Computed values

Ba2Ag4SbAs3 in P-4m2, No. 115
functional: DFT-r2SCAN
spectral reflectance R(λ) at 450 nm: 40 %
spectral reflectance R(λ) at 550 nm: 36 %
spectral reflectance R(λ) at 633 nm: 27 %
spectral reflectance R(λ) at 650 nm: 25 %